Computed values

HfCuAgZn [F4̄3m, no. 216] was studied in r2SCAN, where its real part of the dielectric constant at a wavelength of 633 nm equals -6.3 and its Im(ε) at 633 nm equals 12.

Sr4GaP4 [P42/nmc] was studied in r²SCAN+rVV10, where its real part of the dielectric constant at a wavelength of 633 nm equals 7.3 and its Im(ε) at 633 nm equals 2.3.

Within r2SCAN, Co₃Si [Fm3̄m, no. 225] is found to have a real part of the dielectric constant at a wavelength of 633 nm of 12 and an Im(ε) at 633 nm of 22.

LaNi₂Cu₁₀ [Fmmm, no. 69] was studied in r2SCAN, where its real part of the dielectric constant at a wavelength of 633 nm equals -7.7 and its Im(ε) at 633 nm equals 18.

Within r2SCAN, Zr9Ni11 [I4/m] is found to have a real part of the dielectric constant at a wavelength of 633 nm of 3.5 and an Im(ε) at 633 nm of 19.

ScMn₃C₂ [Amm2, no. 38] was studied in r2SCAN, where its real part of the dielectric constant at a wavelength of 633 nm equals 5.7 and its Im(ε) at 633 nm equals 19.

Within r2SCAN, Y₆AsS₅ [C2/m, no. 12] is found to have a real part of the dielectric constant at a wavelength of 633 nm of -4.7 and an Im(ε) at 633 nm of 1.4.

NbAuZn [I4mm, no. 107] was studied in r2SCAN, where its real part of the dielectric constant at a wavelength of 633 nm equals -0.71 and its Im(ε) at 633 nm equals 18.

La₂₁Mn₈C₁₂Bi₇ [Fm3̄m, no. 225] was studied in r2SCAN, where its real part of the dielectric constant at a wavelength of 633 nm equals 6.9 and its Im(ε) at 633 nm equals 11.

Within r2SCAN, L12 TmIn₃ is found to have a real part of the dielectric constant at a wavelength of 633 nm of -17 and an Im(ε) at 633 nm of 33.

PdAsS [P213] was studied in r2SCAN, where its real part of the dielectric constant at a wavelength of 633 nm equals 1.7 and its Im(ε) at 633 nm equals 13.

Zn₂Ga₈Al [C2/m, no. 12] was studied in r2SCAN, where its real part of the dielectric constant at a wavelength of 633 nm equals -22 and its Im(ε) at 633 nm equals 37.

Within r2SCAN, YMg₁₁Cu [C2/m, no. 12] is found to have a real part of the dielectric constant at a wavelength of 633 nm of -20 and an Im(ε) at 633 nm of 24.

B2 TmMg was studied in r2SCAN, where its real part of the dielectric constant at a wavelength of 633 nm equals -4.4 and its Im(ε) at 633 nm equals 17.

Within r2SCAN, La₂NiZn [P2₁/m, no. 11] is found to have a real part of the dielectric constant at a wavelength of 633 nm of -4.5 and an Im(ε) at 633 nm of 16.

Within r2SCAN, LaAg₂Zn [Cmcm, no. 63] is found to have a real part of the dielectric constant at a wavelength of 633 nm of -10 and an Im(ε) at 633 nm of 11.

Within r2SCAN, Sc₄Ag₃In [R3̄m, no. 166] is found to have a real part of the dielectric constant at a wavelength of 633 nm of 1.1 and an Im(ε) at 633 nm of 11.

SrZrP₂ [R3̄m, no. 166] was studied in r2SCAN, where its real part of the dielectric constant at a wavelength of 633 nm equals 3.5 and its Im(ε) at 633 nm equals 14.

Y₆As₂PTe₃ [C2/m, no. 12] was studied in r²SCAN+rVV10, where its real part of the dielectric constant at a wavelength of 633 nm equals 5.8 and its Im(ε) at 633 nm equals 4.5.

Within r2SCAN, ScIr₆Ga₅ [Cmmm, no. 65] is found to have a real part of the dielectric constant at a wavelength of 633 nm of 7.0 and an Im(ε) at 633 nm of 18.

Within r2SCAN, Cs₂AgPbF₆ [Fm3̄m, no. 225] is found to have a real part of the dielectric constant at a wavelength of 633 nm of 0.48 and an Im(ε) at 633 nm of 0.14.

Within r2SCAN, Zr₆CoAu₂ [P6̄2m, no. 189] is found to have a real part of the dielectric constant at a wavelength of 633 nm of -6.1 and an Im(ε) at 633 nm of 21.

Ca₂PtB₁₀ [Pbam, no. 55] was studied in r2SCAN, where its real part of the dielectric constant at a wavelength of 633 nm equals 14 and its Im(ε) at 633 nm equals 13.

TiNi₄Pt [P6/mmm, no. 191] was studied in r2SCAN, where its real part of the dielectric constant at a wavelength of 633 nm equals 1.6 and its Im(ε) at 633 nm equals 41.